DFT results

FeVSi2 in P21, (100) surface, 13.7 Å film / DFT-PBEsol (remark: doubtful) / mean nearest-neighbour (NN) spacing: 2.310 Å / z_max − z_min of the slab's atomic positions: 12.22 Å / shortest interatomic contact: 2.203 Å
MoPBr in P63mc, 2D sheet, 3 layers thick / PBE+D3(BJ) / cleavage energy: 1.12 J m-2
(11-20)-oriented ordered Ba0.5Sr0.5O surface in R-3m, film thickness 3.8 Å / DFT-PBE / IP: 3.15 eV
Ta2NbC3 in I4/mmm, (001) surface, 13.4 Å film / PW91 / workfunction: 3.58 eV
Sn2Ta2S6TeSe in P3m1 / DFT (LDA) / density of states within about 0.4 eV of the Fermi energy: 0.368 states/eV per atom
Cd2InGa3S8 (cadmium indium gallium sulfide) in C2 / DFT-r2SCAN / hole effective mass mh* harmonically averaged over directions: 0.615 m0 / E_mix (ref. CdIn2S4 and CdGa2S4, both Ama2): -14.19 meV/atom
AlBN2, (11-20) thin film, ~7 Å thick / PBE+D3(BJ) / IP: 4.96 eV
2H-SnS2, 2D sheet, 1L / DFT-HSE06 / CBM depth below vacuum: 4.96 eV; vs experimental value: SnS2 (P-3m1): electron affinity 4.16 eV (single crystal, 300 K, slight surface contamination, possible band bending, XPS and IPES)
(10-10)-oriented α-Ti surface, film thickness 12.7 Å / DFT-PBEsol (remark: doubtful: it includes the strain energy of another functional's geometry) / surface formation energy: 2.21 J m-2; vs experimental value: Ti (P63/mmc): mean surface energy 1.7 J/m²
ordered AlAs0.6Sb0.4 in Cm / LAK (remark: doubtful: it includes the strain energy of another functional's geometry) / formation energy per atom: -0.41 eV per atom
Rh-Pd compound RhPd2 in P-3m1, neutral rhodium antisite on the palladium site, 27-site supercell, μ_Pd at the Pd-rich limit / DFT-r2SCAN / defect formation energy: -0.10 eV
Ni-In compound Ni2In3 in P-3m1, (0001)-oriented surface, film thickness 10.7 Å / PET-OMat-S (machine-learned potential) / surface formation energy: 0.94 J m-2
ordered Sn0.25Si0.75 in P-4m2 / DFT-PBEsol / calculated E_gap (HOMO-LUMO): 0.122 eV
(11-20)-oriented O3-CoNaO2 surface, film thickness 8.7 Å / PBE+U / IP: 3.50 eV
Ba-Au compound BaAu2 in P6/mmm, (11-20)-oriented surface, film thickness 12.0 Å / PBE+D3(BJ) / calculated band-gap energy: 0.00 eV
Co3Ni3P4 (cobalt nickel phosphide) in Pmm2, neutral nickel vacancy (11-fold site), 30-atom supercell, referenced to the pure elements / DFT-PBE / defect formation energy: 1.17 eV
Li2SnWO6 (lithium tin tungsten oxide) in R3, lithium-site mercury (site 1 of 2), sublattice concentration 1/8 / DFT-r2SCAN / substitutional energy: 5.88 eV
(001)-oriented orthorhombic HfSrO3 surface in Pnma, film thickness 8.6 Å / DFT-PBEsol / IP: 5.83 eV
LiOsO3 (lithium osmium oxide) in R-3c / r2SCAN+rVV10 / average volume per atom: 9.7 Å³/atom
InN (indium nitride), (110) thin film, ~11 Å thick / HSE06@PBE / CBM depth below vacuum: 5.05 eV
(100)-oriented ordered CdSe0.5S0.5 surface in Pmn21, film thickness 6.4 Å / HSE06@PBE / IP: 6.36 eV
(100)-oriented ordered AlP0.6Sb0.4 surface in I-4m2, film thickness 8.1 Å / HSE06+D3(BJ) / calculated band-gap energy: 1.28 eV
GaAl2BP4 in Pmm2, Si substituting for B, 1 in 4 / DFT (LDA) / calculated maximum bandgap in the neighbourhood of the Fermi energy: 0.638 eV / calculated E_gap (HOMO-LUMO): 0.000 eV
Ba2Li2CS in P-6m2, (11-20) surface, 6.2 Å film / DFT-r2SCAN / calculated min. direct gap: 0.410 eV